At the hybrid DFT (HSE06) level, ThS2I2 in C2/m shows a calculated E_gap of 3.03 eV.